DFT results

Formula, Space group, System, Functional, Remark, Result
HfV2P, Cmcm, "(100) surface, 8.3 Å thick film", r2SCAN+D3(BJ)-ATM, -, electron work function 3.55 eV
Mn2Zr2CGe2, I4/mmm, "(100) surface, 5.7 Å film", hybrid DFT (HSE06), -, electron work function 3.86 eV
IrNiCuAl, F-43m, -, rVV10, -, electronic density of states near the Fermi level (within about 0.2 eV) 0.471 states/eV per atom; average vF 4.337 10⁵ m/s
In2Al2N3P, P3m1, "(11-20) surface, 8.5 Å thick film", hybrid DFT (HSE06), doubtful: it includes the strain energy of another functional's geometry, E_surf 0.30 J m-2
CoPtCuAl5, P4mm, "(110) surface, 6.0 Å thick film", MACE-MPA-0 (machine-learned potential), -, E_surf 1.20 J m-2
Y4SnC2Bi, P-6m2, "(11-20) surface, 5.4 Å thick film", HISS, -, electron work function 2.66 eV
Ti3Nb3Ge2Si, P-62m, "(10-10) surface, 11.8 Å thick film", DFT (r2SCAN), -, electronic density of states near the Fermi level (within about 0.2 eV) 0.688 states/eV per atom
InAl2P2As, -, "(100) film, about 8 Å thick (on the ordered crystal's own axes)", DFT-PBEsol, -, lattice constant a 4.008 Å; lattice parameter b 17.02 Å; ⟨dNN⟩ 2.399 Å; thickness between the outermost atoms 6.507 Å
Hf3RhCo2Al3, P31m, "neutral vacancy on the Al sublattice, 27 atoms per supercell, pure elements as reference", PET-OMat-S (machine-learned potential), -, E_form 2.36 eV
SrCaSb, I4/mmm, "Pb-on-Sb substitution, substitution level 1/10", DFT-PBEsol, -, total magnetic moment per cell 1 μ_B; max. atomic spin moment ms 0.031 μ_B
ZrSnSe4, Cmc21, "two-dimensional structure, 2-layer stack", DFT (LDA), -, ionization energy 5.04 eV
Tl2PdClBr3, Amm2, "(010) surface, 20.2 Å thick film", hybrid DFT (HSE06), -, electron affinity χ 3.61 eV
Ta4NbCN4, P3m1, "neutral vacancy on the Ta sublattice (site 2 of 4), 40-atom host supercell", vdW-DF-cx, -, electronic density of states near the Fermi level (within about 0.4 eV) 0.356 states/eV per atom
Pb2Ti3O8, C2/m, "(110) surface, 16.0 Å film", DFT (r2SCAN), -, electron affinity χ 3.08 eV
Ta4GaAlC2, P-6m2, "(11-20) surface, 7.7 Å film", hybrid DFT (HSE06), doubtful: it includes the strain energy of another functional's geometry, E_surf 2.97 J m-2
Sr5MgZn2, Fmmm, "La-on-Sr substitution (9-fold site), substitution level 1/20", BEEF-vdW, -, electronic density of states near the Fermi level (within about 0.4 eV) 1.141 states/eV per atom
Fe7Pt3Ni2, P2/m, "neutral vacancy on the Ni sublattice, 24-atom host supercell", HISS, "doubtful: the cells may be in different spin or electronic states, so their differences needn't come from the stated change", electronic density of states near the Fermi level (within about 0.4 eV) 0.229 states/eV per atom; spin polarisation near the Fermi level -34.28 %; total magnetic moment per cell 49.26 μ_B; max. atomic spin moment ms 3.421 μ_B
Zr5Ir3, P63/mcm, "Ru-on-Ir substitution, substitution level 1/12", BEEF-vdW, doubtful: it includes the strain energy of another functional's geometry, substitution energy 0.87 eV
TiGe, Cmcm, "(001) surface, 12.8 Å thick film", DFT (r2SCAN), -, E_surf 1.49 J m-2
Sr2PtNi3Sb4, P-4m2, -, DFT (r2SCAN), -, electronic density of states near the Fermi level (within about 0.4 eV) 0.540 states/eV per atom
In2PAs, P4/mmm, -, DFT-PBEsol, -, electronic density of states near the Fermi level (within about 0.4 eV) 0.536 states/eV per atom
ThPtIn, P-62m, "neutral Th vacancy, 27-atom cell, from the pure elements", DFT-PBEsol, -, E_form 3.32 eV
pyrite-type platinum pernitride, -, "Mn-on-Pt substitution, dopant: Mn, 6.25%", hybrid DFT (HSE06), -, calculated widest gap in the density of states around EF 1.411 eV; calculated highest occupied to lowest unoccupied eigenvalue gap 1.411 eV; total magnetic moment per cell 3 μ_B; max. atomic spin moment ms 3.237 μ_B
Fe3CoRh4As8, Cm, -, optPBE-vdW, -, electronic density of states near the Fermi level (within about 0.4 eV) 0.461 states/eV per atom